When ZrCuSn [No. 187] is calculated with GGA-PBEsol (remark: doubtful), the resistivity from phonons at 300 K (in the basal plane) is 123.3 μΩ cm, the resistivity from phonons at 300 K (along c) is 80.40 μΩ cm, the electron-phonon coupling constant λ is 0.388 and the electrons' mean free path at 300 K is 5.974 nm.
When Au₃Pd [No. 194] is calculated with r²SCAN, the resistivity from phonons at 300 K (in the basal plane) is 3.382 μΩ cm, the resistivity from phonons at 300 K (along c) is 3.831 μΩ cm, the electron-phonon coupling constant λ is 0.139 and the electrons' mean free path at 300 K is 31.96 nm.